* Mo deposition on an Mo(111) substrate by thermal ALD with sequential exposures to Mo(CO)6 and then H2, doses: 10 Pa for 2 s then 100 Pa for 10 s, with 5 s purges: a mean-field microkinetic model on RPBE//rev-vdW-DF2 (worse than guessing on published processes) (remark: this model missed its lab check; the model has no sink for the precursor's carbon, so any that stays limits growth; saturation is unsure, as dense layers rebuild the surface; unlimited, CVD-like growth from an endless supply of gas, with solid Mo2C favoured) net Mo atom uptake per ALD cycle at 400 °C 310 atoms/nm²
* perovskite (BaTiO3)_8 cell with Gd occupying 2 of the Ba positions and 1 more left vacant, stress-free P4mm structure, most stable ordering found, pseudocubic frame with a ≤ b ≤ c: r²SCAN+rVV10 (remark: this method missed its lab check; functionals give different forms of the perovskite cell; the cell is polar, so this may be a frozen ferroelectric's response) frequency of the soft mode polarized along a 186 cm^-1, soft-mode frequency along the b axis 186 cm^-1, frequency of the soft mode polarized along c 177 cm^-1, fractional soft-mode contribution to ε_ion along a 0.38, soft-mode fraction of the ionic dielectric tensor component ε_ion,bb 0.38, Δε_soft/ε_ion along c 0.26